| crystal | symmetry | system | theory | remark | result |
|---|---|---|---|---|---|
| a-In–Ga–Zn–O with cation ratio In:Ga:Zn = 2:1:3 | - | O atom (neighbours Zn at 2.04 Å (which has 4 O), In at 2.19 Å (5 O), In at 2.22 Å (5 O), Zn at 2.27 Å (4 O); 3.88 Å from the defect) at interstitial H (charge -1; as H on metal; nearest metals In at 1.9 Å, In at 2.0 Å, In at 3.0 Å, Zn at 3.5 Å and Zn at 3.6 Å) | LAK ΔSCF on r2SCAN geometries | not checked against measurements; a learned potential made the glass; usually not the lowest form at this charge; includes a lasting rearrangement of the glass; without the cell's charged background, about 0.2 eV higher per unit of positive charge | core-level O 1s binding-energy shift (relative to its element's mean in the defect-free film) 0.20 eV |
| alpha-quartz silicon(IV) oxide | P3221 | sodium–carbon defect pair (Na_i–C_Si), in its lowest form at each charge | DD-r2SCAN | not checked against measurements | relaxation volume (charge 0) 8.3 Å³ |
| sphalerite zinc monoselenide | - | hydrogen interstitial defect, net spin 0 μB at charge +1 and 1 μB at charge 0 | HSE06 | a lower electronic state was found; one charge is never the lowest (negative U); one vibration describes it poorly; from an extrapolated curve; such values missed their lab check | Huang Rhys factor (charge 0, from the geometry of charge +1) 58 |
| In segregated to the coincidence interface between Ru(0001) and O-terminated alpha-quartz SiO2(0001) | - | most stable site, one solute atom per 0.82 nm², matched at 13:4 surface cells, rotated by 13.9°, SiO2 strained by -0.9% and -0.9% | r2SCAN | an idealized interface, with no sites tried inside the SiO2 | shortest In-O distance from the solute 2.29 Å; shortest In-Ru distance from the solute 2.81 Å; shortest In-Si distance from the solute 3.09 Å; Bader charge of the In solute 1.16 e; Voronoi volume of the In solute 15.2 Å³ |
| amorphous indium gallium oxide with an atomic In:Ga ratio of 1:2 | - | O atom (bonded to 3 In and 1 Ga at 1.89 to 2.36 Å), defect-free, quenched sample 4 | r2SCAN with semicore states | such values missed their lab check; a learned potential made the glass; the sign means little, as η is near 1 | quadrupole coupling C_Q of ¹⁷O 2.92 MHz |
| Ga3AlP4 | P-43m | cerium substituting for gallium, an ordered alloy, with the pure elements as reservoirs | HSE06 | a hybrid suits this metal reservoir poorly; not checked against measurements | formation energy with Fermi level in mid gap -0.25 eV; most stable charge with Fermi level in mid gap 0.00 e; formation energy with Fermi level at valence band top (charge 0) -0.25 eV |
| wurtzite aluminium nitride | - | scandium–beryllium defect pair (Sc_Al–Be_Al), charge +1, spin 1, about C1 symmetry, nucleus: N with 1 Be at 1.71 Å, 2 Al at 1.94 to 1.97 Å and 1 Sc at 2.14 Å, 3.23 Å from the atom with the most spin | PBEsol on HSE06 geometries | not a gapped ground state in this method | isotropic ¹⁴N hyperfine coupling a 6.58 MHz; axial ¹⁴N hyperfine coupling b (A∥ = a + 2b) 9.00 MHz; quadrupole coupling eQVzz/h of ¹⁴N 2.29 MHz; net spin on the atom (in its Voronoi cell) 0.439 electrons |
| zinc blende cadmium(II) telluride | - | niobium substituting for cadmium, net spin 1 μB at charge +2 and 2 μB at charge +1 | r2SCAN | one charge would lose its carrier to a band; this method missed its lab check | transition level above valence band (+2/+1) -0.01 eV; transition level below conduction band (+2/+1) 1.18 eV |